Simulation summary

[r2SCAN+rVV10] VRuNiGa intermetallic (I-4m2): density of electronic states g(E) within roughly 0.2 eV on either side of the Fermi level = 0.565 states/eV per atom, mean carrier speed at the Fermi energy = 1.736 10⁵ m/s
[r2SCAN+SOC] La4BBrCl4(100) surface (C2/m), 8.6 Å thin film: density of electronic states g(E) within roughly 0.2 eV on either side of the Fermi level = 0.433 states/eV per atom
[BEEF-vdW] CoSn4 intermetallic (I41/acd), (001) facet, 17.3 Å thin film (remark: doubtful): density of electronic states g(E) within roughly 0.2 eV on either side of the Fermi level = 0.569 states/eV per atom
[PBEsol] SrNi2Si2N(100) surface (I4/mmm), 9.5 Å thin film: density of electronic states g(E) within roughly 0.2 eV on either side of the Fermi level = 0.486 states/eV per atom
[HSE12s] RhAg8 (I4/mmm): density of electronic states g(E) within roughly 0.2 eV on either side of the Fermi level = 0.278 states/eV per atom
[SOGGA] strontium gold silver germanide SrAu2AgGe, thin (010)-oriented layer, ~9 Å slab cut parallel to the {100} planes of the tetragonal parent structure: density of electronic states g(E) within roughly 0.2 eV on either side of the Fermi level = 0.432 states/eV per atom
[vdW-DF3-opt1] ZrRh5Al4 intermetallic (P4/mmm), (110) facet, 8.4 Å thin film: density of electronic states g(E) within roughly 0.2 eV on either side of the Fermi level = 0.558 states/eV per atom
[r2SCAN] MgLaZnIn2 intermetallic (I-4m2), (100) facet, 6.7 Å thin film: density of electronic states g(E) within roughly 0.2 eV on either side of the Fermi level = 0.623 states/eV per atom
[rev-vdW-DF2] InSb2Te4 (R-3m): density of electronic states g(E) within roughly 0.2 eV on either side of the Fermi level = 0.446 states/eV per atom
[PBEsol] Sr5Mg (P-62m), (10-10) surface, 12.1 Å film (remark: doubtful): density of electronic states g(E) within roughly 0.2 eV on either side of the Fermi level = 1.014 states/eV per atom
[WC] W5Mo3 (P4/mmm) (remark: doubtful): density of electronic states g(E) within roughly 0.2 eV on either side of the Fermi level = 0.476 states/eV per atom
[PBEsol] PdPb2 (I4/mcm), (100) surface, 17.2 Å film: density of electronic states g(E) within roughly 0.2 eV on either side of the Fermi level = 0.515 states/eV per atom
[PBEsol] Mg2Ni4C (I41/amd), (001) surface, 5.6 Å film: density of electronic states g(E) within roughly 0.2 eV on either side of the Fermi level = 0.811 states/eV per atom
[PBEsol] MgSc4Ag5 intermetallic (P4/mmm), (110) facet, 9.4 Å thin film: density of electronic states g(E) within roughly 0.2 eV on either side of the Fermi level = 0.921 states/eV per atom
[LDA] V5Ru2 (C2/m), (001) surface, 13.1 Å film: density of electronic states g(E) within roughly 0.2 eV on either side of the Fermi level = 0.908 states/eV per atom
[vdW-DF3-opt2] CaZn4Al2 (I4/mmm), (101) surface, 8.2 Å film (remark: doubtful): density of electronic states g(E) within roughly 0.2 eV on either side of the Fermi level = 0.424 states/eV per atom
[r2SCAN+D3(BJ)] Ag8In2Sn intermetallic (C2/m), (100) facet, 14.3 Å thin film (remark: doubtful): density of electronic states g(E) within roughly 0.2 eV on either side of the Fermi level = 0.337 states/eV per atom
[PBEsol] scandium zirconium nitride Sc2Zr3N4 (P-3m1), (10-10) facet, 5.6 Å thin film: density of electronic states g(E) within roughly 0.2 eV on either side of the Fermi level = 0.733 states/eV per atom
[r2SCAN+D3(BJ)-ATM] Ti4Mo intermetallic (I4/m), (100) facet, 10.7 Å thin film: density of electronic states g(E) within roughly 0.2 eV on either side of the Fermi level = 1.476 states/eV per atom
[r2SCAN+SOC] MgSc2Ir intermetallic (P4/mmm), (110) facet, 17.6 Å thin film (remark: doubtful): density of electronic states g(E) within roughly 0.2 eV on either side of the Fermi level = 0.575 states/eV per atom
[PBEsol] Sc3Pt3CuGe2 (P-62m), (10-10) surface, 11.4 Å film: density of electronic states g(E) within roughly 0.2 eV on either side of the Fermi level = 0.661 states/eV per atom
[r2SCAN+rVV10] TiNi3Zn2 (P-3m1), (10-10) surface, 3.5 Å film: density of electronic states g(E) within roughly 0.2 eV on either side of the Fermi level = 0.501 states/eV per atom
[r2SCAN+D3(BJ)] Ni2PTe2 (P63/mmc): density of electronic states g(E) within roughly 0.2 eV on either side of the Fermi level = 0.508 states/eV per atom
[rVV10] ordered PtS1.25Te0.75 (Pm), 2D form, number of layers: 2: density of electronic states g(E) within roughly 0.2 eV on either side of the Fermi level = 0.204 states/eV per atom